DFT results

Q: What does HSE06 ΔSCF on r²SCAN+rVV10 geometries give for a surface Zn atom (bonded to 4 O; 1.3 Å below the adsorbate-free surface's top heavy atom; Zn-O 1.98 to 2.10 Å) beside the adsorbed product of the step OH* + AcOH → OAc* + H2O on hydroxylated wurtzite ZnO(0001), with 5.6 bridging OH per nm² (coverage 0.92 per nm²) (remark: the slab has an unscreened polarization field; the slab's own field lowers the top's lines by roughly 0.2 eV against the substrate's; its calibration, in a metal, may not carry over; the product may have lower forms)?
A: The Zn 2p3/2 binding energy (referenced to the vacuum level of the adsorbate-free surface, calibrated to one measured line) is 1024.90 eV.